According to DFT (r2SCAN), CrPt₈Ga₂ in #12 has a calculated band gap of 0.00 eV.